Q: What does r²SCAN+D4 give for NSe2Cl3 (space group P2_1/c)?
A: The formation energy is -0.06 eV/atom.

Task: estimate the GGA-PBE result for half-Heusler HoNiBi.
Answer: ρ 10.64 g/cm³ and energy relative to the most stable decomposition products -81 meV/atom